DFT results

SOGGA11-X gives RbHgScF6 (P312, No. 149) (-1.2% uniaxial strain along [11-20]) a computed band-gap energy of 7.72 eV.
DFT (PBEsol) predicts that Cu2HgBrCl2I (P1, No. 1) has a computed band-gap energy of 0.33 eV.
r2SCAN meta-GGA gives HfTaNbAu (F-43m, No. 216) a cell volume per atom of 18.3 Å3/atom.
HSE06 hybrid DFT gives YAlSbAsO8 (I-4m2) (on the lattice of YScSbAsO8) a computed direct gap Eg,dir of 3.163 eV.
DFT (PBEsol) gives Nb4W3Mo2 (P-3m1, No. 164) a bulk resistivity at room temperature of 4.6 micro-ohm cm.
PET-MAD-S 1.6 (machine-learned potential) gives Ru7Ir (Cmm2, No. 35) a lowest Γ-point phonon frequency excluding acoustic modes (imaginary reported as negative) of 101.0 cm⁻¹.
DFT (PBEsol) gives RuIr3 (Cmmm, No. 65) a bulk resistivity at room temperature of 5.4 micro-ohm cm.
DFT (PBEsol) gives Pb4S3Se (I4/mmm) a cell volume per atom of 26.3 Å3/atom.